Formula & Space group & Case & Theory & Remark & P-As bond distance at the defect in the 64-site cell with one k-point [Å] \\
\hline
zinc-blende CdTe & F-43m & As on Te's site next to P on Te's site, charge +2, C1 symmetry & HSE06 at r2SCAN's lattice & the defect has a further local mode, which wasn't calculated & 2.331 \\